Simulation summary

- amorphous In-Ga-Zn-O (In:Ga:Zn = 4:1:1), In atom (bonded to 6 O at 2.05 to 2.63 Å), undefected host, quenched structure no. 2: HSE06 on r²SCAN geometries (remark: such values missed their lab check, which had only other elements; a learned potential made the glass) ¹¹⁵In quadrupolar coupling constant C_Q 384 MHz
- amorphous In2O3, In atom (bonded to 6 O at 2.07 to 2.40 Å), defect-free, quenched sample 2: HSE06 on r²SCAN geometries (remark: such values missed their lab check, which had only other elements; a learned potential made the glass; the sign means little, as η is near 1) ¹¹⁵In quadrupolar coupling constant C_Q 168 MHz
- am-InGaZnO₄, In atom (bonded to 5 O; to 6 O without the defect; 2.43 Å from the defect) at an O vacancy (charge +2; the missing O was bonded to 2 In, 1 Ga and 1 Zn; nearest metals Ga at 2.1 Å, In at 2.4 Å, Zn at 2.6 Å, In at 2.8 Å and Zn at 3.2 Å): HSE06 on r²SCAN geometries (remark: such values missed their lab check, which had only other elements; a learned potential made the glass; includes a lasting rearrangement of the glass) ¹¹⁵In quadrupolar coupling constant C_Q 251 MHz
- amorphous In-Ga-Zn-O (In:Ga:Zn = 2:1:1), In atom (bonded to 5 O at 2.05 to 2.22 Å), undefected host, quenched structure no. 7: r²SCAN (remark: such values missed their lab check, which had only other elements; a learned potential made the glass) ¹¹⁵In quadrupolar coupling constant C_Q -169 MHz, quadrupolar asymmetry parameter ηQ 0.52
- amorphous In-Ga-Zn-O (In:Ga:Zn = 4:2:3), In atom (with a share of the trapped electrons; neighbours O at 2.12, 2.13, 2.13 and 2.14 Å; nearest metal In at 2.89 Å; 2.88 Å from the defect) at interstitial H (charge -1; as a hydroxyl; nearest metals Zn at 2.4 Å, Zn at 2.4 Å, Ga at 2.5 Å, Zn at 2.6 Å and Ga at 2.8 Å): LAK on r²SCAN geometries (remark: such values missed their lab check, which had only other elements; a learned potential made the glass; it may ionize in a larger cell; metals trap two of the electrons, and in HSE06 such forms are almost never as stable as charge +1) ¹¹⁵In quadrupolar coupling constant C_Q 223 MHz, quadrupolar asymmetry parameter ηQ 0.45
- amorphous InGaO_x (In/Ga = 3/1), In atom (bonded to 5 O; to 6 O without the defect; 2.96 Å from the defect) at interstitial H (charge -1; as a hydroxyl; nearest metals In at 2.5 Å, In at 2.5 Å, In at 2.8 Å, In at 3.0 Å and In at 3.1 Å): r²SCAN (remark: such values missed their lab check, which had only other elements; a learned potential made the glass; it may ionize in a larger cell; metals trap two of the electrons, and in HSE06 such forms are almost never as stable as charge +1; includes a lasting rearrangement of the glass) ¹¹⁵In quadrupolar coupling constant C_Q -262 MHz, quadrupolar asymmetry parameter ηQ 0.64
- amorphous InZnO_x (In/Zn = 1/3), In atom (bonded to 4 O; to 5 O without the defect; 2.45 Å from the defect) at an O vacancy holding one H (charge +1; as H on metal; the missing O was bonded to 2 In and 2 Zn; nearest metals Zn at 1.8 Å, Zn at 2.3 Å, In at 2.5 Å, In at 2.6 Å and Zn at 2.8 Å): HSE06 on r²SCAN geometries (remark: such values missed their lab check, which had only other elements; a learned potential made the glass) ¹¹⁵In quadrupolar coupling constant C_Q -160 MHz
- amorphous In-Ga-Zn-O (In:Ga:Zn = 5:1:3), In atom (bonded to 6 O; 3.05 Å from the defect) at interstitial H (charge +1; as a hydroxyl; nearest metals Zn at 2.4 Å, In at 2.7 Å, In at 2.9 Å, In at 2.9 Å and In at 2.9 Å): HSE06 on r²SCAN geometries (remark: such values missed their lab check, which had only other elements; a learned potential made the glass; includes a lasting rearrangement of the glass) ¹¹⁵In quadrupolar coupling constant C_Q -222 MHz
- amorphous In-Ga-Zn oxide (In:Ga:Zn = 10:1:1), In atom (with a share of the trapped electrons; neighbours O at 2.12, 2.13, 2.15 and 2.35 Å; nearest metal Zn at 3.00 Å; 2.68 Å from the defect) at interstitial H (charge -1; as a hydroxyl; nearest metals In at 2.6 Å, In at 2.7 Å, In at 2.7 Å, In at 2.8 Å and In at 2.9 Å): LAK on r²SCAN geometries (remark: such values missed their lab check, which had only other elements; a learned potential made the glass; it may ionize in a larger cell; metals trap two of the electrons, and in HSE06 such forms are almost never as stable as charge +1) ¹¹⁵In quadrupolar coupling constant C_Q 138 MHz, quadrupolar asymmetry parameter ηQ 0.51
- amorphous In-Ga oxide (In:Ga = 1:1), In atom (neighbours O at 2.09, 2.10, 2.11, 2.28 and 2.36 Å; nearest metal Ga at 2.81 Å; 2.66 Å from the defect) at interstitial H (charge +1; as a hydroxyl; nearest metals In at 2.7 Å, In at 2.7 Å, Ga at 2.8 Å, In at 2.8 Å and In at 2.9 Å): LAK on r²SCAN geometries (remark: such values missed their lab check, which had only other elements; a learned potential made the glass; includes a lasting rearrangement of the glass) ¹¹⁵In quadrupolar coupling constant C_Q 286 MHz, quadrupolar asymmetry parameter ηQ 0.81
- amorphous In-Ga-Zn-O (In:Ga:Zn = 2:2:1), In atom (bonded to 5 O; to 6 O without the defect; 3.87 Å from the defect) at interstitial H (charge -1; as H on metal; nearest metals Zn at 1.9 Å, In at 1.9 Å, In at 2.1 Å, In at 3.2 Å and In at 3.3 Å): HSE06 on r²SCAN geometries (remark: such values missed their lab check, which had only other elements; a learned potential made the glass; usually not the lowest form at this charge) ¹¹⁵In quadrupolar coupling constant C_Q -300 MHz